DFT results

hydroxylated m-ZrO2(-111) (2.3 terminal OH, 2.3 bridging OH and 2.3 H2O per nm²), reaction O-H* + ZnEt2 → O-ZnEt* + C2H6 (first ligand exchange), 1.33 nm² cell; r²SCAN+rVV10 (remark: other bonds change too); d_Zn-O (new bond, final state) 1.87 angstrom